{"compound": "gas-phase dissociative ionization e⁻ + Nb(NtBu)(NEt2)3 → Nb(NtBu)(NEt2)2⁺ (rearranged) + NEt2 + 2 e⁻", "method": "r2SCAN-D4//ωB97X-D3(BJ)", "remark": "not checked against measurements", "0 K thermochemical threshold energy [eV]": 8.76}